PET-OMat-S+D3(BJ) (machine-learned potential) gives ordered NbAs0.5P0.5 (space group Pc, No. 7) ([100]–[010] shear strain: +5.4%) (remark: without LO-TO splitting) a highest zone-center phonon frequency of 378 cm-1. DFT (PBEsol) predicts that In6As5N (space group P31m, No. 157) (remark: without LO-TO splitting) has a highest zone-center phonon frequency of 480 cm-1. DFT (PBEsol) gives WC-type molybdenum mononitride (remark: without LO-TO splitting) a highest zone-center phonon frequency of 512 cm-1. PET-OMat-S (machine-learned potential) gives BaAuGe2 (space group R-3m) (remark: without LO-TO splitting) a highest zone-center phonon frequency of 175 cm-1. MACE-MPA-0 (machine-learned potential) gives ordered W0.5Mo0.5Al (space group Pm, No. 6) (remark: without LO-TO splitting) a highest zone-center phonon frequency of 324 cm-1. DFT (PBEsol) predicts that Pb2SnZnTe4 (space group Pm, No. 6) (remark: without LO-TO splitting) has a highest zone-center phonon frequency of 194 cm-1. DFT (r2SCAN) gives ZrO2 (space group Pca21) (remark: without LO-TO splitting) a highest zone-center phonon frequency of 724 cm-1. In experiments on ZrO2 (monoclinic, P21/c), the highest zone-centre phonon is 757 cm⁻¹ (highest Raman-active mode, Raman spectroscopy). MACE-MPA-0 (machine-learned potential) gives In5Al3N8 (space group Cm) (remark: without LO-TO splitting) a highest zone-center phonon frequency of 699 cm-1. SevenNet-l3i5 (machine-learned potential) predicts that SnGe5 (space group P3m1) (at 3 GPa) (remark: without LO-TO splitting) has a highest zone-center phonon frequency of 248 cm-1. DFT (r2SCAN) predicts that Pb2Hg2ZnS5 (space group I-4m2, No. 119) (remark: without LO-TO splitting) has a highest zone-center phonon frequency of 275 cm-1. rVV10 gives ordered SnMoS0.5Se3.5 (space group P3m1, No. 156) (at the lattice parameters of Ti2Mo2SSe7) (remark: without LO-TO splitting) a highest zone-center phonon frequency of 390 cm-1. DFT (r2SCAN) gives KIF2 (space group P63/mmc, No. 194) (remark: without LO-TO splitting) a highest zone-center phonon frequency of 468 cm-1. PET-OMat-S (machine-learned potential) predicts that Heusler FeCo2Ga (under biaxial strain of +1.6% in the (001) plane) (remark: without LO-TO splitting) has a highest zone-center phonon frequency of 246 cm-1. DFT (PBEsol) gives Ag2SnSTe2 (space group P3m1, No. 156) (remark: without LO-TO splitting) a highest zone-center phonon frequency of 194 cm-1. DFT (PBEsol) predicts that La6MoSe12 (space group R-3, No. 148) (remark: without LO-TO splitting) has a highest zone-center phonon frequency of 218 cm-1. PET-OMAD-S (machine-learned potential) predicts that In2AlBi3 (space group Cm, No. 8) (at the lattice parameters of In2AlSb3) (remark: without LO-TO splitting) has a highest zone-center phonon frequency of 246 cm-1. DFT (PBEsol) predicts that ordered Cd0.2Zn0.8Se (space group R3m, No. 160) (remark: without LO-TO splitting) has a highest zone-center phonon frequency of 238 cm-1. MACE-MPA-0 (machine-learned potential) predicts that V3Mo3Ge2 (space group R32) (remark: without LO-TO splitting) has a highest zone-center phonon frequency of 228 cm-1. PET-MAD-S 1.6 (machine-learned potential) gives Ca2Au (space group Cmce, No. 64) (remark: doubtful: it relaxed to a cell whose proportions differ from the given one's by over 8%; without LO-TO splitting) a highest zone-center phonon frequency of 172 cm-1. PET-OMat-S+D3(BJ) (machine-learned potential) gives HgCd6SeTe6 (space group R3m) (remark: without LO-TO splitting) a highest zone-center phonon frequency of 182 cm-1. rVV10 predicts that Sc2S2Te (space group R3m, No. 160) (remark: without LO-TO splitting) has a highest zone-center phonon frequency of 312 cm-1. hybrid DFT (HSE06) predicts that zirconium monosulfide (space group P-62m, No. 189) (remark: without LO-TO splitting) has a highest zone-center phonon frequency of 384 cm-1. hybrid DFT (HSE06) gives MgCd3Hg2S6 (space group P3m1, No. 156) (remark: without LO-TO splitting) a highest zone-center phonon frequency of 366 cm-1. r2SCAN+D3(BJ) gives Ba2TlO3Br (space group P4/nmm, No. 129) (remark: without LO-TO splitting) a highest zone-center phonon frequency of 552 cm-1.